DFT results

rev-vdW-DF2//r2SCAN+rVV10 run on α-cristobalite SiO2(101) with 4.9 single silanols per nm², reaction O-H* + ZrCp(NMe2)3 → O-Zr(C5H5)(NMe2)2* + HNMe2 (first ligand exchange), 1.63 nm² cell (remark: not checked against measurements) finished: precursor-state adsorption energy before reaction (negative = bound) = -1.01 eV, energy change on going from the separated reactants to the separated products = -1.41 eV, overall reaction energy at the best site found, separated reactants to separated products = -1.69 eV, reaction energy excluding product desorption (separated reactants to adsorbed products) = -1.21 eV, E_des of the gaseous product = -0.19 eV
optB88-vdW//rev-vdW-DF2 run on Ti(C2H5)Cl3* → TiCl3* + C2H5* on Al-terminated γ-TiAl(110) (remark: the same calculation in rev-vdW-DF2 missed its lab check) finished: reaction barrier measured from the adsorbed reactant = 0.69 eV
ωB97X-D3(BJ) run on gaseous Hf(NMe2)2(OH)2, name: bis(dimethylamido)dihydroxohafnium finished: r(Hf-N) (center to ligand) = 2.044 Å, r(Hf-O) (center to ligand) = 1.948 Å, θ(N–Hf–N) = 105 degrees, θ_min(N–Hf–O) = 105 degrees, widest N–Hf–O angle = 114 degrees, θ(O–Hf–O) = 113 degrees
DD-r2SCAN run on monoclinic HfO2, Sn-for-Hf substitution (Sn(Hf)), spin-polarized, total moment 0 μB at charge state 0 and 1 μB at charge state -1 (remark: one charge is never the lowest (negative U); such values missed their lab check) finished: structural relaxation energy of the q = 0 state from the atomic positions of the q = -1 state = 1.46 eV, Huang–Rhys S of the final charge state 0 after a vertical transition at the geometry of charge state -1 = 27, effective phonon frequency ħΩ for charge state 0 in the 0/-1 configuration coordinate diagram = 51 meV, effective phonon frequency ħΩ for charge state -1 in the 0/-1 configuration coordinate diagram = 41 meV
LAK on r2SCAN geometries run on low-density a-InGaZnO4 (ρ = 4.75 g/cm³), Ga atom (bonded to 4 O at 1.80 to 1.89 Å), melt-quench model no. 1, without defects (remark: such values missed their lab check; a learned potential made the glass) finished: gallium-71 quadrupolar coupling C_Q = 15.9 MHz
r2SCAN meta-GGA run on polar orthorhombic (Pca21) ZrO2 with Sc on 6.25% of the cation sites and compensating vacancies on 1.56% of the O sites, cell and ions relaxed to zero stress, single Zr30Sc2O63 SQS cell, single-domain state, 1 along the long axis, 3 along P measured from the fluorite phase (remark: not checked against measurements) finished: elastic tensor component C44 = 79 GPa, elastic tensor component C55 = 76 GPa, elastic tensor component C66 = 110 GPa
transition-state theory on r2SCAN+rVV10 run on bare TiN(100), reaction Mo(NtBu)2(NMe2)2 → Mo(NtBu)2(NMe2)* + NMe2* (Mo(NtBu)2(NMe2)2 = bis(tert-butylimido)bis(dimethylamido)molybdenum) at a full inhibitor layer of acetylacetone (enol) (bound by Hacac → C5H7O2* + ½ H2; 3.4 per nm²), 1.78 nm² cell, gas at 10 Pa (remark: not checked against measurements; from a constrained structure, not a true saddle; its electronic state is in doubt; the final products' energy is unknown; with estimated vibrations) finished: log10 of the net rate per site in s⁻¹ at 150 °C, ignoring competing reactions = -46.4, log10 of the net rate per site in s⁻¹ at 250 °C, ignoring competing reactions = -38.9, log10 of the net rate per site in s⁻¹ at 350 °C, ignoring competing reactions = -33.8
r2SCAN on r2SCAN+rVV10 geometries run on m-ZrO2 (-101) slab in vacuum (P21/c, 8 cation layers), H2O coverage of 2 per 35 Å² on each side (remark: not checked against measurements) finished: total energy referenced to the bulk monoclinic (P21/c) crystal and isolated H2O molecules at T = 0 K = 31.4 meV per cation